* Zr2CSe2 (P-3m1): r²SCAN+rVV10 formation energy per atom -1.23 eV per atom
* RbNaI2O6 (R3): DFT-r2SCAN formation energy per atom -0.96 eV per atom
* BaLiP (P-6m2): DFT-r2SCAN formation energy per atom -1.07 eV per atom
* Zn2NBr (I-42d): DFT-r2SCAN formation energy per atom -0.50 eV per atom
* HgTaS2 (P-6m2): DFT-r2SCAN formation energy per atom -0.90 eV per atom
* Er2NiGe6 (Amm2): DFT-r2SCAN formation energy per atom -0.53 eV per atom
* LiCaCu2P2 (P-3m1): DFT-r2SCAN formation energy per atom -0.73 eV per atom
* TaBiSrBaO6 (R3): DFT-HSE06 formation energy per atom -2.56 eV per atom
* InCs2Te2Se2 (P-4m2): r²SCAN+rVV10 formation energy per atom -0.93 eV per atom
* BaGeTeS (Pmn2_1): DFT-r2SCAN formation energy per atom -1.16 eV per atom
* Hg2SeCl2 (I-4m2): DFT-r2SCAN formation energy per atom -0.53 eV per atom
* HfTi2Sb (I-4): DFT-r2SCAN formation energy per atom -0.43 eV per atom
* chalcopyrite ZnSiAs2 (I-42d): DFT-r2SCAN formation energy per atom -0.28 eV per atom; vs observed: formation enthalpy = -0.241 eV/atom
* ScCa2NaO4 (Cmmm): r²SCAN+rVV10 formation energy per atom -3.21 eV per atom
* cubic PbHfO3 (Pm-3m): DFT-HSE06 formation energy per atom -2.52 eV per atom
* Sn2NiAc (Cmcm): DFT-r2SCAN formation energy per atom -0.66 eV per atom
* KPH2 (Imm2): DFT-r2SCAN formation energy per atom -0.35 eV per atom
* BaPoO3 (R3c): r²SCAN+rVV10 formation energy per atom -2.04 eV per atom
* KHCl2 (R-3m): r²SCAN+rVV10 formation energy per atom -1.44 eV per atom
* PbBeGeO4 (R3): DFT-r2SCAN formation energy per atom -1.98 eV per atom
* NaVO3 (Cc): DFT-r2SCAN formation energy per atom -2.44 eV per atom; vs observed: NaVO3 (C2/c): formation enthalpy = -1151 kJ/mol (298 K)
* AgSr6Li16Si6 (Fm-3m): DFT-r2SCAN formation energy per atom -0.31 eV per atom
* radium difluoride (Fm-3m): DFT-r2SCAN formation energy per atom -4.07 eV per atom
* indium oxide hydroxide (Cmc2_1): DFT-r2SCAN formation energy per atom -1.55 eV per atom